Simulation summary

Ta4NbMo3C6 in Pm; DFT-PBEsol; N(E) within ~0.4 eV of EF: 0.387 states/eV per atom; ΔE_mix vs. R3m Ta2Nb2C3 and R3m Ta2Mo2C3: -44.18 meV atom⁻¹
ordered Sn0.5Ge0.5 in P6_3mc, #186, Al substituting for Sn (Al_Sn), 1 in every 18 substituted; DFT-PBEsol; N(E) within ~0.4 eV of EF: 0.114 states/eV per atom
WMoCSi in P3m1, #156; DFT-PBEsol; N(E) within ~0.4 eV of EF: 0.427 states/eV per atom
VNbO4 in I-4m2; AM05; N(E) within ~0.4 eV of EF: 0.539 states/eV per atom; spin polarization ratio near the Fermi energy: 86.12 %; maximum atom-resolved spin moment: 1.616 μ_B
Fe2PdNi in P4/mmm, #123; WC; N(E) within ~0.4 eV of EF: 0.754 states/eV per atom; spin polarization ratio near the Fermi energy: -38.83 %; maximum atom-resolved spin moment: 2.717 μ_B
Ga6N5P in P3m1, #156, Ge substituting for N (Ge_N) (site 2 of 5), 1 in every 15 substituted; revTPSS; N(E) within ~0.4 eV of EF: 0.100 states/eV per atom
CoNi4Si10 in Immm, #71, neutral Ni vacancy defect (Vac_Ni) (site 1 of 2), cell size N_atoms = 30; DFT (LDA); N(E) within ~0.4 eV of EF: 0.284 states/eV per atom
Pd3PtGe2Si2 in Pm, #6; DFT-PBEsol; N(E) within ~0.4 eV of EF: 0.262 states/eV per atom; ΔE_mix vs. Pmc21 Pt2GeSi and Pmc21 Pd2GeSi: -11.58 meV atom⁻¹
WMo2 in P-3m1, #164, biaxially strained by +1.2% in the (0001) plane ({111} in cubic notation); vdW-DF-cx; N(E) within ~0.4 eV of EF: 0.610 states/eV per atom
ThTiB4 in Cmmm, Hf substituting for Th, 1 in 4; DFT-PBEsol; N(E) within ~0.4 eV of EF: 0.298 states/eV per atom
Mo2Pt4NiSi5 in Pm, #6, Sb substituting for Si (Sb_Si) (site 5 of 5), 1 in every 10 substituted; AM05; N(E) within ~0.4 eV of EF: 0.461 states/eV per atom
ordered TaSi0.5Ge0.5 in Imm2, #44, neutral Ta vacancy defect (Vac_Ta), cell size N_atoms = 32; DFT-PBE; N(E) within ~0.4 eV of EF: 0.493 states/eV per atom
WCu5 in P6_322, #182; DFT-PBEsol; N(E) within ~0.4 eV of EF: 0.654 states/eV per atom; Voigt–Reuss–Hill shear modulus: 51.39 GPa; VRH-averaged elastic modulus E: 141.6 GPa; elastic constant C11: 286.4 GPa; elastic constant C12: 178.6 GPa; elastic constant C13: 123.7 GPa
ordered Hf0.25Zr0.75NbN2 in P-6m2, #187; DFT-PBEsol; N(E) within ~0.4 eV of EF: 0.371 states/eV per atom; ΔE_mix vs. P3m1 ZrNbN2 and P3m1 HfNbN2: 0.260 meV atom⁻¹
MoVS4 in P-6m2, #187, Cr substituting for vanadium (Cr_V), 1 in every 4 substituted; DFT (LDA); N(E) within ~0.4 eV of EF: 0.338 states/eV per atom; spin polarization ratio near the Fermi energy: -8.14 %; M_tot per cell: 0.451 μ_B; maximum atom-resolved spin moment: 0.394 μ_B
Pt3PdBi3Sb5 in P1, #1; DFT-PBE; N(E) within ~0.4 eV of EF: 0.335 states/eV per atom; ΔE_mix vs. R-3 Pt3PdBi8 and R-3 Pt3PdSb8: 9.325 meV atom⁻¹